HfTi₂NbN₄ (P4mm), C at the N position (CN) (next to 1 Hf, 4 Nb and 1 Ti), 1/16 substitution
functional: hybrid DFT (HSE06)
density of states within about 0.4 eV of the Fermi energy: 0.315 states/eV per atom

TiW₂Mo₄Al (R3̄m), Fe at the Mo position (FeMo) (next to 1 Al, 3 Ti and 4 W), 1/16 substitution
functional: DFT (PBEsol)
density of states within about 0.4 eV of the Fermi energy: 0.793 states/eV per atom